First-principles data

At the r2SCAN+SOC level, substitutional Zn on the Mg site in trigonal Mg3Y3PtPd2 [P31m] (1 out of 9) shows a density of states within about 0.4 eV of the Fermi level of 0.671 states/eV per atom. At the PBEsol level, W substituting for Sc in ScRhPt2 [P4/mmm] (1 in 8) shows a density of states within about 0.4 eV of the Fermi level of 0.696 states/eV per atom. According to AM05, substitutional B on the C site in trigonal Ta2Mo2CN [P-3m1] (1 out of 4) has a density of states within about 0.4 eV of the Fermi level of 0.547 states/eV per atom. According to r²SCAN, tetragonal Ba2Pd4AuSb3 [P-4m2] has a density of states within about 0.4 eV of the Fermi level of 0.482 states/eV per atom. According to PBEsol, tetragonal CdSn3Te4 [P4/mmm] has a density of states within about 0.4 eV of the Fermi level of 0.191 states/eV per atom. At the vdW-DF2 level, substitutional Fe on the Mn site in monoclinic MnIn2S2Se2 [Cm] (1 out of 4) shows a density of states within about 0.4 eV of the Fermi level of 0.277 states/eV per atom, a spin polarisation near the Fermi level of 34.37 %, a net spin moment of the cell of 0.698 μB and a largest spin moment on one atom of 3.869 μB. At the r²SCAN level, substitutional Mo on the Zr site (site 2 of 4) in hexagonal Zr3CN2 [P-6m2] (doped with 16.7% molybdenum) shows a density of states within about 0.4 eV of the Fermi level of 0.337 states/eV per atom. According to MS-PBEl, substitutional Cd on the Sn site (site 2 of 5) in orthorhombic Y2Rh3Sn5 [Cmc21] (doped with 10% cadmium) has a density of states within about 0.4 eV of the Fermi level of 0.495 states/eV per atom.